When the cubic LuH2 (110) surface (7.1 Å film) is calculated with revPBE+D3(BJ), the density of states within about 0.2 eV of the Fermi level is 0.253 states/eV per atom.
We ran PBEsol on the HfZrCN (11-20) surface (R3m) (6.5 Å film) (remark: doubtful) and found that its density of states within about 0.2 eV of the Fermi level is 0.498 states/eV per atom.
When the Sn4Ge3 (110) surface (C2/m) (8.0 Å film) is calculated with LDA (VWN), the density of states within about 0.2 eV of the Fermi level is 0.437 states/eV per atom.
We ran PW91 on the Pd3Zn (0001) surface (P6_3/mmc) (9.0 Å film) and found that its density of states within about 0.2 eV of the Fermi level is 1.045 states/eV per atom.
We ran PBE on a (10-10) film of CrFe2 (about 10 Å thick ({211} on the underlying cubic axes)) (remark: doubtful) and found that its density of states within about 0.2 eV of the Fermi level is 1.026 states/eV per atom, its spin polarisation near the Fermi level is 5.71 % and its largest spin moment on one atom is 2.532 μB.
When the FeB-type HfSi (001) surface (Pnma) (5.2 Å film) is calculated with PBE+SOC, the density of states within about 0.2 eV of the Fermi level is 0.904 states/eV per atom.
When the CaPtGa (010) surface (Pnma) (6.6 Å film) is calculated with LDA (remark: doubtful), the density of states within about 0.2 eV of the Fermi level is 0.461 states/eV per atom.
When the PdPTe (010) surface (Cm) (5.4 Å film) is calculated with LDA, the density of states within about 0.2 eV of the Fermi level is 0.610 states/eV per atom.
We ran PBE on the PdSn4 (001) surface (Ccce) (9.6 Å film) and found that its density of states within about 0.2 eV of the Fermi level is 0.503 states/eV per atom.
When the alpha-ZrSi (100) surface (Pnma) (3.5 Å film) is calculated with LDA, the density of states within about 0.2 eV of the Fermi level is 0.885 states/eV per atom.
When the B2 TaW (110) surface (9.2 Å film) is calculated with PBE, the density of states within about 0.2 eV of the Fermi level is 0.849 states/eV per atom.
When the W3GeSi5 (010) surface (Imm2) (4.9 Å film) is calculated with PBE, the density of states within about 0.2 eV of the Fermi level is 0.519 states/eV per atom.